Computed values

triclinic HgK [#2] / DFT-r2SCAN / visible transmittance T_vis at a film thickness of 10 nm: 80 % / hyperbolic bandwidth: 0.00 eV / average imaginary part of the interband relative permittivity (800–2500 nm): 21
tetragonal InIr2Mg2Sc5 [#127] / DFT-r2SCAN / optical absorption per unit volume of a small spherical particle in water between 400 and 700 nm: 19 μm²/μm³ / optical absorption per unit volume of a small spherical particle in water between 700 and 1350 nm: 7.4 μm²/μm³
monoclinic Au4Cu2La3 [#12] / DFT-r2SCAN / Bader partial charge averaged over La sites: 1.62 e / Bader partial charge averaged over Cu sites: -0.29 e / Bader partial charge averaged over Au sites: -1.07 e
hexagonal AuBa2CuP2 [#187] / r2SCAN+rVV10 / unscreened Drude ħω_p: 1.71 eV / smallest eigenvalue of the unscreened plasma frequency tensor: 0.97 eV / lowest plasmon energy ħω_pl: 11.85 eV / solar absorptance of an opaque sample: 64 % / visible transmittance T_vis at a film thickness of 10 nm: 32 % / hyperbolic bandwidth: 0.00 eV
triclinic C18H16ClN2OP [#2] / r2SCAN+rVV10 shifted to the HSE06 gap / refractive index n (λ → ∞): 1.79 / ε_inf: 3.19 / 589 nm refractive index: 1.84 / Δn (long-wavelength limit): 0.302 / birefringence Δn at 589 nm: 0.343 / Abbe number: 20
triclinic C8H20BiCuI5N [#2] / r2SCAN+rVV10 shifted to the HSE06 gap / refractive index n (λ → ∞): 2.02 / ε_inf: 4.09 / 589 nm refractive index: 2.13 / Δn (long-wavelength limit): 0.069 / birefringence Δn at 589 nm: 0.106 / Abbe number: 12
rhombohedral C6Mn12Y [#166] / DFT-r2SCAN / Bader partial charge averaged over Y sites: 1.74 e / Bader partial charge averaged over Mn sites: 0.58 e / Bader partial charge averaged over C sites: -1.45 e
AgZrCl6 [C2/m] / r2SCAN+rVV10 shifted to the HSE06 gap / n(589 nm) at 51° from c: 1.69 / n(589 nm) at 29° from the a axis: 2.09 / refractive index at 589 nm for light polarized along b: 2.62
monoclinic Ag2BrCl2Cs [#11] / r2SCAN+rVV10 / formation energy from the elements: -1.13 eV/atom
monoclinic C4H8K2N4NiO10 [#14] / r2SCAN+U+rVV10 / NN O–H separation: 0.98 Å / NN C–O separation: 1.25 Å / NN C–N separation: 1.31 Å / NN Ni–N separation: 1.87 Å / NN K–O separation: 2.65 Å
monoclinic BaPdSn [#14], 119Sn Mössbauer spectrum / DFT-r2SCAN / Sn Mössbauer isomer shift with respect to CaSnO3 or SnO2: 1.94 mm/s / Sn quadrupole splitting: -1.37 mm/s / Sn-site V_zz: 15.0 ×10²¹ V/m² / EFG asymmetry parameter η at the Sn site: 0.79
tetragonal Al4AuY2Zn3 [#115] / DFT-r2SCAN / cell volume per atom: 18.5 Å3/atom
monoclinic C2Mo5 [#15] / DFT-r2SCAN / optical absorption per unit volume of a small spherical particle in water between 400 and 700 nm: 9.6 μm²/μm³ / optical absorption per unit volume of a small spherical particle in water between 700 and 1350 nm: 3.9 μm²/μm³
tetragonal CrFe2Ge [#139] / DFT-r2SCAN / cell volume per atom: 12.8 Å3/atom
G-La2O7Si2 [#14] / DFT-r2SCAN / effective mass of electrons: 17.00 m_e
CuRh3O6 [Cmmm] / DFT-r2SCAN / cell volume per atom: 10.9 Å3/atom
rhombohedral Pd3Te4V [#160] / r2SCAN+rVV10 / ρλ along the worst axis: 49.9 ×10⁻¹⁶ Ω m²
monoclinic Ac2Rb3S6U [#12] / DFT-HSE06 / theoretical bandgap: 1.26 eV
orthorhombic CaCuGdS3 [#63] / DFT-r2SCAN / Weiss constant θ: -1.8 K
hexagonal Al9BaRh2 [#191] / DFT-r2SCAN / optical absorption per unit volume of a small spherical particle in water between 400 and 700 nm: 9.9 μm²/μm³ / optical absorption per unit volume of a small spherical particle in water between 700 and 1350 nm: 2.8 μm²/μm³
monoclinic Ca3LaNi2 [#12] / r2SCAN+rVV10 / elastic modulus c11: 44.6 GPa / elastic modulus c12: 18.8 GPa / elastic modulus c13: 14.4 GPa / elastic modulus c22: 52.6 GPa / elastic modulus c23: 20.7 GPa / elastic modulus c33: 50.0 GPa
GeS [Pmma] / r2SCAN+rVV10 / Bader partial charge averaged over Ge sites: 0.73 e / Bader partial charge averaged over S sites: -0.73 e
tetragonal AgGa2La3 [#123] / DFT-r2SCAN / imaginary part of the dielectric constant due to interband transitions at 3 eV: 9.5 / imaginary part of the dielectric constant due to interband transitions at 5 eV: 6.9
SrCe5P6 [C2/m] / r2SCAN+rVV10 / unscreened plasma frequency: 0.93 eV / root mean square (RMS) electron velocity on the Fermi surface: 0.65 ×10⁵ m/s / λ × ρ_0: 69.1 ×10⁻¹⁶ Ω m² / lowest Drude plasma frequency: 0.89 eV / maximum plasma frequency: 0.96 eV / resistivity scaling figure of merit ρλ for the best axis: 65.2 ×10⁻¹⁶ Ω m²